## RhPt2 intermetallic [Immm]
r2SCAN results
electronic density of states near the Fermi level (within about 0.2 eV): 1.888 states/eV per atom
average Fermi velocity: 3.567 10⁵ m/s

## nickel aluminum bismuth antimonide Ni4Al2BiSb [Pm], -0.5% [001] uniaxial strain
LDA results
electronic density of states near the Fermi level (within about 0.2 eV): 0.393 states/eV per atom
energy relative to the unstrained structure: 0.112 meV per atom
applied uniaxial stress (σ > 0 for tension): -0.495 GPa

## OsFeSb3As [Pm], +3% [010] uniaxial strain
PBE results
electronic density of states near the Fermi level (within about 0.2 eV): 0.363 states/eV per atom
applied uniaxial stress (σ > 0 for tension): 4.061 GPa

## ScV2N2I [P-6m2]
optB88-vdW results
electronic density of states near the Fermi level (within about 0.2 eV): 0.790 states/eV per atom
spin polarization P close to the Fermi level: 0.09 %
highest spin magnetic moment among all atomic sites: 0.501 μ_B